Calculated properties

gas-phase reaction InH(NMe2)2 → InH(NMe2) + NMe2; a collision-limit estimate on r2SCAN-D4//PBE0-D3(BJ) (remark: not checked against measurements); log10 of an upper bound on the high-pressure rate constant in s⁻¹ at 200 °C: -4.0; log10 of an upper bound on the high-pressure rate constant in s⁻¹ at 300 °C: 0.2; log10 of an upper bound on the high-pressure rate constant in s⁻¹ at 400 °C: 3.1
the gas-phase reaction TeH(nPr) → TeH + nPr; a collision-limit estimate on r2SCAN-D4//PBE0-D3(BJ) (remark: not checked against measurements; spin-orbit coupling is treated only roughly); log10 of an upper bound on the high-pressure rate constant in s⁻¹ at 200 °C: -3.4; log10 of an upper bound on the high-pressure rate constant in s⁻¹ at 300 °C: 0.3; log10 of an upper bound on the high-pressure rate constant in s⁻¹ at 400 °C: 2.9
gas-phase reaction BiHCl2 → BiCl2 + H; a collision-limit estimate on ωB97M(2)//PBE0-D3(BJ) (remark: not checked against measurements); log10 of an upper bound on the high-pressure rate constant in s⁻¹ at 200 °C: -8.1; log10 of an upper bound on the high-pressure rate constant in s⁻¹ at 300 °C: -3.9; log10 of an upper bound on the high-pressure rate constant in s⁻¹ at 400 °C: -0.9
the gas-phase reaction Ta(NEt)F3 → Ta(NEt)F2 + F; a collision-limit estimate on ωB97M(2)//PBE0-D3(BJ) (remark: not checked against measurements); log10 of an upper bound on the high-pressure rate constant in s⁻¹ at 200 °C: -50.8; log10 of an upper bound on the high-pressure rate constant in s⁻¹ at 300 °C: -38.9; log10 of an upper bound on the high-pressure rate constant in s⁻¹ at 400 °C: -30.5
gas-phase reaction MoF2(OH)3 → MoF2(OH)2 + OH; a collision-limit estimate on ωB97M(2)//PBE0-D3(BJ) (remark: not checked against measurements); log10 of an upper bound on the high-pressure rate constant in s⁻¹ at 200 °C: -19.6; log10 of an upper bound on the high-pressure rate constant in s⁻¹ at 300 °C: -13.0; log10 of an upper bound on the high-pressure rate constant in s⁻¹ at 400 °C: -8.3
gas-phase reaction SeH(NHMe) → SeH + NHMe; a collision-limit estimate on PBE0-D3(BJ) (remark: not checked against measurements); log10 of an upper bound on the high-pressure rate constant in s⁻¹ at 200 °C: -5.8; log10 of an upper bound on the high-pressure rate constant in s⁻¹ at 300 °C: -1.7; log10 of an upper bound on the high-pressure rate constant in s⁻¹ at 400 °C: 1.2
the gas-phase reaction Ca(Me-amd)2 → Ca(Me-amd) + Me-amd, Me-amd: N,N'-dimethylacetamidinato; a collision-limit estimate on CCSD(T)//PBE0-D3(BJ) (remark: not checked against measurements; the program warned about an electronic state); log10 of an upper bound on the high-pressure rate constant in s⁻¹ at 200 °C: -29.1; log10 of an upper bound on the high-pressure rate constant in s⁻¹ at 300 °C: -20.5; log10 of an upper bound on the high-pressure rate constant in s⁻¹ at 400 °C: -14.4
the gas-phase reaction MoOCl3 → MoOCl2 + Cl; a collision-limit estimate on r2SCAN-D4//PBE0-D3(BJ) (remark: not checked against measurements); log10 of an upper bound on the high-pressure rate constant in s⁻¹ at 200 °C: -21.9; log10 of an upper bound on the high-pressure rate constant in s⁻¹ at 300 °C: -15.2; log10 of an upper bound on the high-pressure rate constant in s⁻¹ at 400 °C: -10.4
the gas-phase reaction Ti(NHMe)(NMe2)3 → Ti(NMe2)3 + NHMe; a collision-limit estimate on PBE0-D3(BJ) (remark: not checked against measurements); log10 of an upper bound on the high-pressure rate constant in s⁻¹ at 200 °C: -18.2; log10 of an upper bound on the high-pressure rate constant in s⁻¹ at 300 °C: -11.7; log10 of an upper bound on the high-pressure rate constant in s⁻¹ at 400 °C: -7.2
gas-phase reaction AlCl3 → AlCl2 + Cl; a collision-limit estimate on CCSD(T)//PBE0-D3(BJ) (remark: not checked against measurements); log10 of an upper bound on the high-pressure rate constant in s⁻¹ at 200 °C: -35.6; log10 of an upper bound on the high-pressure rate constant in s⁻¹ at 300 °C: -26.4; log10 of an upper bound on the high-pressure rate constant in s⁻¹ at 400 °C: -19.9
the gas-phase reaction InCl2(OMe) → InCl(OMe) + Cl; a collision-limit estimate on r2SCAN-D4//PBE0-D3(BJ) (remark: not checked against measurements); log10 of an upper bound on the high-pressure rate constant in s⁻¹ at 200 °C: -22.1; log10 of an upper bound on the high-pressure rate constant in s⁻¹ at 300 °C: -15.3; log10 of an upper bound on the high-pressure rate constant in s⁻¹ at 400 °C: -10.6
gas-phase reaction ReF6 → ReF5 + F; a collision-limit estimate on CCSD(T)//PBE0-D3(BJ) (remark: not checked against measurements; spin-orbit coupling is treated only roughly); log10 of an upper bound on the high-pressure rate constant in s⁻¹ at 200 °C: -23.3; log10 of an upper bound on the high-pressure rate constant in s⁻¹ at 300 °C: -16.2; log10 of an upper bound on the high-pressure rate constant in s⁻¹ at 400 °C: -11.2